SrAlZn2Ga (Imm2) by r2SCAN → dimensionless electron–phonon coupling λ_el-ph 0.378, electron mean free path (EMFP) at 300 K 10.67 nm
tetragonal PtBa3O4 (I4/mmm), -1% (001) biaxial strain by PET-OMat-S+D3(BJ) (machine-learned potential) → strain energy E_s 3.489 meV per atom, ⟨σ_∥⟩ (tension positive) -3.100 GPa
L12 SnPd3, (001)-plane biaxial strain: +3.6%, cell clamped out of plane by PET-OMat-S (machine-learned potential) → softest optical mode frequency at q = 0 (negative if unstable) 72.82 1/cm
monoclinic Ga3AlSbAs3 (Pm) by PET-OMat-S (machine-learned potential) → Θ_D (elastic) 303.7 K
cubic AlPtTa (F-43m) by r2SCAN (remark: doubtful) → directionally averaged hole effective mass (harmonic mean) 0.254 mₑ
hexagonal AlRuY (P-6m2) by PBEsol+DMFT → theoretical energy band gap 0.00 eV
platinum by PBEsol → electronic density of states near the Fermi level (within about 0.2 eV) 1.805 states/eV per atom, average electron speed at the Fermi level 4.330 10⁵ m/s, G_H 65.43 GPa, Young's modulus (Voigt–Reuss–Hill average) 182.6 GPa, elastic modulus C11 356.8 GPa, elastic modulus C12 256.0 GPa; vs observed: shear modulus 62 GPa, Young's modulus 168 GPa (isotropic), C11 347 GPa (fcc), C12 250.7 GPa (fcc, 298 K)
ZrReSn2S8 (C2/m) by HSE06 → average volume per atom 23.2 A^3/atom
1T-titanium diselenide, +3% shear deformation between [1-100] and [0001] by r2SCAN+D3(BJ) → mean NN distance 2.543 Å, shortest Ti–neighbor distance in the first coordination shell 2.543 Å, longest Ti–X distance (X = first-shell neighbor) 2.548 Å
monoclinic germanium dioxide (C2/m) by RPA@r2SCAN → formation energy from the elements -1.84 eV per atom; vs observed: GeO2 (phase not stated): formation enthalpy -131.7 kcal/mol, or -1.904 eV/atom (298 K)
tetragonal NiMoTi2 (P4/mmm) by HSE06 → electronic density of states near the Fermi level (within about 0.2 eV) 0.631 states/eV per atom
YSi2 (P6/mmm) by HISS (remark: without LO-TO splitting) → ω_max(Γ) 440 1/cm
tetragonal ZnPdPtSc (I-4m2) by HSE06 (remark: doubtful: it includes the strain energy of another functional's geometry) → formation energy from the elements -1.06 eV per atom
orthorhombic Zn3SnSe2Te2 (Amm2) by r2SCAN → directionally averaged hole effective mass (harmonic mean) 0.472 mₑ
rhombohedral Sn5S2Se2Te (R3m) by HSE06 → theoretical energy band gap 0.33 eV
orthorhombic GaIn4AsSb4 (Imm2) by PBEsol → G_H 22.70 GPa, Young's modulus (Voigt–Reuss–Hill average) 58.54 GPa, VRH Poisson's ratio 0.289, theoretical Vickers hardness (H_v, empirical model) 3.427 GPa, longitudinal sound velocity v_l (polycrystalline) 3.682 km/s, speed of sound (shear waves, polycrystal) 2.004 km/s